Formula, Space group, System, Theory, Remark, Lowest stable charge state [e]
ordered GeSe0.25S0.75, "P-1, #2", "Sb at the Se position (Sb_Se), alloy with ordered site occupancies", DD-RSH-CAM, a further charge may be stable; this method missed its lab check, -1
ordered In0.125Al0.875N, "Cm, #8", "Pd interstitial defect (Pd_i), alloy with ordered site occupancies", DD-RSH-CAM, a lower state may be missing; a further charge may be stable; this method missed its lab check, 0.00